crystal & space group & functional & result \\
\hline
AlNi$_{6}$Nb & #123 & DFT (r2SCAN) & electrons per atom (filled shells, Nb 4d) 4.4; band centre from the Fermi level (filled shells, Nb 4d) -3.72 eV; electrons per atom (filled shells, Ni 3d) 8.8; band centre from the Fermi level (filled shells, Ni 3d) -2.27 eV; electrons per atom (filled shells, Al 3p) 2.5; band centre from the Fermi level (filled shells, Al 3p) -4.41 eV \\
AuPd$_{3}$Am$_{4}$ & #25 & DFT (r2SCAN) & electrons per atom (filled shells, Au 5d) 9.5; band centre from the Fermi level (filled shells, Au 5d) -5.21 eV \\
PuRbGe$_{2}$Cl$_{8}$ & #2 & r2SCAN+U & electrons per atom (filled shells, Rb 4p) 6.0; band centre from the valence band top (filled shells, Rb 4p) -9.84 eV; electrons per atom (filled shells, Pu 6d) 1.7; electrons per atom (filled shells, Pu 5f) 5.2; band centre from the valence band top (filled shells, Pu 5f) -0.54 eV; electrons per atom (filled shells, Ge 4s) 1.9 \\
Ga$_{2}$Pd$_{4}$Y$_{2}$La & #12 & DFT (r2SCAN) & electrons per atom (filled shells, La 5d) 2.0; band centre from the Fermi level (filled shells, La 5d) -2.55 eV; electrons per atom (filled shells, La 4f) 0.2; band centre from the Fermi level (filled shells, La 4f) -2.18 eV; electrons per atom (filled shells, Y 4d) 1.9; band centre from the Fermi level (filled shells, Y 4d) -2.39 eV \\
La$_{2}$HTe$_{2}$F & #187 & DFT (r2SCAN) & electrons per atom (filled shells, La 5d) 1.7; band centre from the valence band top (filled shells, La 5d) -2.40 eV; electrons per atom (filled shells, La 4f) 0.2; band centre from the valence band top (filled shells, La 4f) -1.52 eV; electrons per atom (filled shells, H 1s) 1.2; band centre from the valence band top (filled shells, H 1s) -2.02 eV \\
FeTi$_{3}$Sn$_{2}$P$_{6}$O$_{24}$ & #1 & r2SCAN+U & electrons per atom (filled shells, Sn 5p) 0.9; band centre from the valence band top (filled shells, Sn 5p) -4.84 eV; electrons per atom (filled shells, P 3p) 1.0; band centre from the valence band top (filled shells, P 3p) -7.30 eV; electrons per atom (filled shells, O 2p) 5.0; band centre from the valence band top (filled shells, O 2p) -5.08 eV \\
Au$_{7}$Cu$_{5}$Sr & #44 & DFT (r2SCAN) & electrons per atom (filled shells, Cu 3d) 9.8; band centre from the Fermi level (filled shells, Cu 3d) -2.59 eV; electrons per atom (filled shells, Au 5d) 9.8; band centre from the Fermi level (filled shells, Au 5d) -4.53 eV \\
VTaGe & #129 & DFT (r2SCAN) & electrons per atom (filled shells, Ge 4p) 3.1; band centre from the Fermi level (filled shells, Ge 4p) -4.23 eV \\
CrSeS & P63mc & r2SCAN+rVV10 & electrons per atom (filled shells, Cr 3d) 5.0; band centre from the valence band top (filled shells, Cr 3d) -2.22 eV; electrons per atom (filled shells, Se 4p) 4.2; band centre from the valence band top (filled shells, Se 4p) -2.98 eV; electrons per atom (filled shells, S 3p) 4.4; band centre from the valence band top (filled shells, S 3p) -3.09 eV \\
VNbHf$_{2}$Ge$_{2}$ & #71 & DFT (r2SCAN) & electrons per atom (filled shells, Hf 5d) 3.1; band centre from the Fermi level (filled shells, Hf 5d) -2.11 eV; electrons per atom (filled shells, Nb 4d) 4.4; band centre from the Fermi level (filled shells, Nb 4d) -2.10 eV; electrons per atom (filled shells, V 3d) 3.9; band centre from the Fermi level (filled shells, V 3d) -1.54 eV \\
CeUZn2Sb2O2 & P4mm & DFT (r2SCAN) & electrons per atom (filled shells, U 5f) 3.1; band centre from the Fermi level (filled shells, U 5f) -0.69 eV; electrons per atom (filled shells, Zn 3d) 10; band centre from the Fermi level (filled shells, Zn 3d) -8.41 eV; electrons per atom (filled shells, Sb 5s) 1.7; band centre from the Fermi level (filled shells, Sb 5s) -10.20 eV \\
C$_{7}$H$_{6}$N$_{4}$S$_{3}$ & #4 & r2SCAN+rVV10 & electrons per atom (filled shells, C 2p) 2.6; band centre from the valence band top (filled shells, C 2p) -6.34 eV; electrons per atom (filled shells, H 1s) 0.6; band centre from the valence band top (filled shells, H 1s) -6.00 eV; electrons per atom (filled shells, N 2p) 3.3; band centre from the valence band top (filled shells, N 2p) -5.29 eV \\
Fr2GeTe3O12 & R-3m & DFT (r2SCAN) & electrons per atom (filled shells, Te 5p) 1.3; band centre from the valence band top (filled shells, Te 5p) -5.89 eV; electrons per atom (filled shells, O 2p) 5.0; band centre from the valence band top (filled shells, O 2p) -2.46 eV \\
Al$_{2}$Ga$_{8}$Mg & #2 & DFT (r2SCAN) & electrons per atom (filled shells, Ga 4s) 1.2; band centre from the Fermi level (filled shells, Ga 4s) -5.44 eV; electrons per atom (filled shells, Ga 4p) 2.0; band centre from the Fermi level (filled shells, Ga 4p) -4.18 eV; electrons per atom (filled shells, Al 3p) 1.9; band centre from the Fermi level (filled shells, Al 3p) -4.90 eV \\
C$_{17}$H$_{13}$F$_{4}$NOS & #2 & r2SCAN+rVV10 & electrons per atom (filled shells, C 2p) 2.6; band centre from the valence band top (filled shells, C 2p) -5.43 eV; electrons per atom (filled shells, H 1s) 0.7; band centre from the valence band top (filled shells, H 1s) -5.91 eV; electrons per atom (filled shells, O 2p) 4.7; band centre from the valence band top (filled shells, O 2p) -3.40 eV \\
AlIrRhSc & #216 & DFT (r2SCAN) & electrons per atom (filled shells, Sc 3d) 1.9; band centre from the Fermi level (filled shells, Sc 3d) -3.22 eV; electrons per atom (filled shells, Rh 4d) 8.4; band centre from the Fermi level (filled shells, Rh 4d) -3.15 eV; electrons per atom (filled shells, Ir 5d) 8.1; band centre from the Fermi level (filled shells, Ir 5d) -3.28 eV \\